First-principles data

r2SCAN+U+rVV10 gives the thallium calcium manganese bromide Tl₂CaMnBr₆ in No. 148 a mean net atomic charge of Tl from Bader analysis of 0.73 e, a mean net atomic charge of Ca from Bader analysis of 1.55 e, a mean net atomic charge of Mn from Bader analysis of 1.38 e and a mean net atomic charge of Br from Bader analysis of -0.73 e.

r2SCAN meta-GGA predicts that intermetallic Sr₃RhSn₃ in No. 12 has a d_NN(Rh–Sn) of 2.68 Å, a nearest-neighbour Sn–Sn distance of 2.94 Å, a d_NN(Sr–Sn) of 3.32 Å and a d_NN(Sr–Rh) of 3.34 Å.

r2SCAN+rVV10 predicts that the rubidium lanthanum bromide Rb₃LaBr₆ in No. 14 has a 4p orbital population per Rb atom (occupied states) of 6.0, a centroid of the occupied Rb 4p PDOS (E_VBM = 0) of -8.80 eV, a 5d orbital population per La atom (occupied states) of 1.6, a 4f orbital population per La atom (occupied states) of 0.2, a centroid of the occupied La 4f PDOS (E_VBM = 0) of -0.42 eV and a 4p orbital population per Br atom (occupied states) of 5.6.

r2SCAN meta-GGA gives intermetallic ZrCu₇Al₅ in No. 44 a Zr-site V_zz of 1.17 ×10²¹ V/m², a Zr-site field-gradient asymmetry parameter of 0.55, a magnitude of C_Q(Zr) of 4.97 MHz and a Zr NQR frequency ν_NQR (highest line) of 1.42 MHz.

r2SCAN+U predicts that the copper manganese chloride Cu₂MnCl₆ in No. 14 has a VB1–VB2 splitting in the spin channel of the VBM of 0.39 eV.

r2SCAN meta-GGA gives intermetallic Sc₁₂InAl₃ in No. 123 a cell volume per atom of 22.2 Å³ per atom.

r2SCAN meta-GGA gives TaAl in Cmmm an incompressibility of 167 GPa.

r2SCAN meta-GGA predicts that the copper palladium selenide CuPdSe₄ in No. 12 has a R(450 nm) of 69 %, a R(550 nm) of 72 %, a R(633 nm) of 71 % and a R(650 nm) of 71 %.

r2SCAN meta-GGA gives intermetallic Rh₆CuIn₅ in No. 65 an interband part of Im ε(ω) at a photon energy of 3 eV of 11 and an interband part of Im ε(ω) at a photon energy of 5 eV of 6.5.

r2SCAN+rVV10 predicts that C13H22SSi2 in P-1 has an energy above hull (E_hull) of 195 meV atom⁻¹, a cohesive energy of 4.37 eV per atom and a crystal density of 1.14 g/cm^3.

r2SCAN meta-GGA predicts that intermetallic Y₂Pt₃AgAl₄ in No. 115 has a 4d orbital population per Y atom (occupied states) of 2.0, an occupied Y 4d band center relative to the Fermi level of -2.42 eV, a 5d orbital population per Pt atom (occupied states) of 9.1, an occupied Pt 5d band center relative to the Fermi level of -3.85 eV, a 4d orbital population per Ag atom (occupied states) of 9.7 and an occupied Ag 4d band center relative to the Fermi level of -5.79 eV.

r2SCAN meta-GGA gives CaBiO3 in Pnma a magnitude of C_Q(Bi) of 269 MHz and a Bi NQR frequency ν_NQR (highest line) of 42.2 MHz.